Simulation summary

Within r2SCAN+U, tetragonal NiNaFr$_{2}$F$_{6}$ (space group I4/mmm, tetragonal) is found to have an energy separation to the next valence band of the same spin of 0.31 eV and a ΔE to VB top of opposite spin of 0.23 eV.
Within r2SCAN meta-GGA, cubic RuV$_{6}$Si (space group Pm$\bar{3}$, cubic) (remark: metallic, and in good metals electrons carry most of the heat) is found to have a Pugh's ratio B/G of 2.23, a longitudinal wave speed c$_{L}$ of 7.17 km s⁻¹, a S-wave velocity V$_{S}$ of 3.80 km s⁻¹, an average sound velocity of 4.25 km s⁻¹, a characteristic Debye temperature Θ of 537 K and a theoretical minimum κ$_{L}$ of 1.5 W/(m K).